First-principles data

According to Boltzmann equation in r²SCAN+rVV10, with Hg's mass set to 112.4, HgMg2SeS2 (Cmc2_1, no. 36) (temperature: 300, mass of: Hg, mass: 112.4) has a relative coherence contribution to the lattice thermal conductivity at 300 K (BTE, r2SCAN, one element's mass changed) of 7.64 %, a four-phonon contribution to the total scattering rate of heat-carrying phonons at 300 K with one element's mass modified (BTE, r2SCAN) of 23.6 %, a phonon mean free path at 50% cumulative lattice thermal conductivity at 300 K (BTE, r2SCAN, one element's mass changed) of 21.8 nm, a lattice thermal conductivity along the a axis at 300 K from the Boltzmann transport equation in r2SCAN with the atomic mass of one element changed of 1.65 W/mK, a phonon thermal conductivity along the b axis at T = 300 K from r²SCAN Boltzmann transport calculations with the mass of one atomic species modified of 2.07 W/mK and a c-axis lattice thermal conductivity at 300 K from the Boltzmann transport equation in r2SCAN with the atomic mass of one element altered of 2.77 W/mK.
According to r²SCAN+rVV10, the rubidium tin phosphide RbSnP (P6_3mc, no. 186) has a cell volume per atom of 30.9 Å3/atom.
At the r²SCAN+rVV10 level, the silver tantalum selenide Ag3TaSe4 (P-43m, no. 215) shows a theoretical bandgap energy of 1.85 eV.
At the r²SCAN level, the manganese cobalt gallium germanide Mn6Co6Ga3Ge (R-3m, no. 166) shows a formation energy per atom of -0.22 eV per atom.